Calculated properties

film of zinc selenide (110) on cubic lanthanum oxide (110)
functional: r²SCAN+rVV10 with HSE06 band edges
band offset VBM(film) − VBM(substrate): 1.70 eV
band offset CBM(film) − CBM(substrate): -0.87 eV

film of lanthanum tantalate (100) on bismuth ferrite (11-20)
functional: r²SCAN+rVV10 with HSE06 band edges
band offset VBM(film) − VBM(substrate): -1.43 eV
band offset CBM(film) − CBM(substrate): 0.18 eV

film of magnesium germanium arsenide (100) on gallium arsenide (100), coincidence cell 2
functional: r²SCAN+rVV10 with dielectric-dependent hybrid r²SCAN band edges
remark: not checked against measurements
band offset VBM(film) − VBM(substrate): -0.35 eV
band offset CBM(film) − CBM(substrate): -0.01 eV

film of KAs (001) on beryllium telluride (110)
functional: r²SCAN+rVV10 with HSE06 band edges
band offset VBM(film) − VBM(substrate): 1.76 eV
band offset CBM(film) − CBM(substrate): 0.72 eV

film of Si₂CN₄ (100) on indium arsenide (110)
functional: r²SCAN+rVV10 with HSE06 band edges
band offset VBM(film) − VBM(substrate): -1.70 eV
band offset CBM(film) − CBM(substrate): 3.78 eV

film of Al₅C₃N (0001) on zirconium silicate (100)
functional: r²SCAN+rVV10 with HSE06 band edges
band offset VBM(film) − VBM(substrate): 4.20 eV
band offset CBM(film) − CBM(substrate): 0.01 eV

P-3m1 Ge2As2Te5(0001) on Pm-3m BaSnO3(100)
functional: r²SCAN+rVV10 with HSE06 band edges
band offset VBM(film) − VBM(substrate): 1.61 eV
band offset CBM(film) − CBM(substrate): -0.52 eV

film of hafnium disulfide (0001) on SrCuAs (0001)
functional: r²SCAN+rVV10 with HSE06 band edges
band offset VBM(film) − VBM(substrate): -1.89 eV
band offset CBM(film) − CBM(substrate): -0.57 eV

I-42d CdGeAs2(100) on F-43m CdS(100), fit 2
functional: HSE06
remark: not checked against measurements
band offset VBM(film) − VBM(substrate): 1.18 eV
band offset CBM(film) − CBM(substrate): -0.47 eV

film of InGaAs₂ (100) [zincblende (110)] on copper gallium telluride (110)
functional: r²SCAN+rVV10 with dielectric-dependent hybrid r²SCAN band edges
remark: not checked against measurements
band offset VBM(film) − VBM(substrate): -0.26 eV
band offset CBM(film) − CBM(substrate): -0.81 eV

film of Te₂SO₇ (010) on magnesium metavanadate (001)
functional: r²SCAN+rVV10 with HSE06 band edges
band offset VBM(film) − VBM(substrate): -1.59 eV
band offset CBM(film) − CBM(substrate): -0.75 eV

film of SiGe (110) on lanthanum disilicate (011)
functional: r²SCAN+rVV10 with HSE06 band edges
band offset VBM(film) − VBM(substrate): 2.32 eV
band offset CBM(film) − CBM(substrate): -3.62 eV